Calculated properties

Formula, Space group, System, Functional, Result
CuNiTa, "P-6m2, no. 187", -, DFT-PBEsol, bulk modulus 215 GPa
BaF6Os, "R-3m, no. 166", "K substitutional on Ba (K_Ba), 1 in 4", DFT (r2SCAN), lattice constant a 7.533 Å; lattice constant c 7.252 Å; mean distance from the doped site to its 12 nearest neighbours 2.911 Å; change in volume per atom 0.498 %